First-principles data

gas-phase dissociative electron attachment e⁻ + disilazane → SiH3NH + SiH3⁻
functional: PBE0-D3(BJ)//ωB97X-D3(BJ)
remark: not checked against measurements
E_th (thermochemical, 0 K): 3.12 eV

gas-phase electron–WF2Cl collision process yielding the WFCl⁺ fragment ion, a neutral F atom and 2 free electrons
functional: CCSD(T)//ωB97X-D3(BJ)
remark: not checked against measurements
E_th (thermochemical, 0 K): 13.73 eV